layered hexagonal (held flat) ZnO with Cd on 25% of the cation sites, clamped to the wurtzite phase's (0001) plane at +3% biaxial strain, one quasi-random Zn36Cd12O48 cell | HSE06 on r2SCAN+rVV10 geometries (remark: this method missed its lab check) | calculated energy gap (counting any defect levels): 2.2 eV